Calculated properties

[HISS] NaIBr2 in P63/mmc: calculated lowest direct band-gap energy E_dir = 2.852 eV, directionally averaged hole effective mass (harmonic mean) = 1.464 m₀, modulus of rigidity (Hill average) = 2.44 GPa, isotropic Young's modulus in the Voigt–Reuss–Hill (VRH) scheme = 6.87 GPa, second-order elastic constant C11 = 12.57 GPa, second-order elastic constant C12 = 6.27 GPa
[optB88-vdW] AlBAs2 in P-4m2, (001) in-plane biaxial strain of +0.75%: calculated lowest direct band-gap energy E_dir = 0.785 eV